Computed values

According to r²SCAN+rVV10, Fm-3m Fe3Si(100)/Pmc21 AlInN2(100) [wurtzite (11-20)] (remark: this method failed a lab check: work of separation) has a work of separation of 2.77 J/m².

At the r²SCAN+rVV10 with HSE06 band edges level, R-3c CaCO3(10-14) contacted by I4/mmm TiAl3(112) (remark: this method failed a lab check: a barrier's change between two metals on one substrate) shows an electron barrier of 2.59 eV and a hole barrier of 4.54 eV.

According to r²SCAN+rVV10, C2/m Al2O3(100) on I4/mmm KrF2(112) has a work of separation of 0.27 J/m², a shortest distance across of 1.98 Å and an interface dipole of 0.18 eV.

At the r²SCAN+rVV10 level, C2/m Ga4GeO8(001)/Cmcm CaPtO3(011) shows a work of separation of 2.44 J/m², a shortest distance across of 1.91 Å and an interface dipole of 0.70 eV.

According to r²SCAN+rVV10 with HSE06 band edges, P42/ncm AuI(001) contacted by Fm-3m YP(100) (remark: this method failed a lab check: a barrier's change between two metals on one substrate) has an electron barrier of 1.07 eV and a hole barrier of 1.03 eV.

According to r2SCAN meta-GGA, the crystalline Ta3Lu/a-Al2O3 interface, interfacial oxygen 7 nm⁻² (remark: a learned potential made the glass) has a work function of the parted electrode of 3.454 eV and a unrelaxed work of separation of 2.683 J/m².

At the r²SCAN+rVV10 level, Pm-3m TiTc(100)/P-4m2 AlInAs2(100) [zincblende (110)] shows a shortest distance across of 2.46 Å and an interface dipole of -0.38 eV.

At the r²SCAN with HSE06 band edges level, a V3Si/diamond(110) stack (remark: this method failed its lab check) shows an electron barrier of 4.06 eV and a hole barrier of 1.24 eV.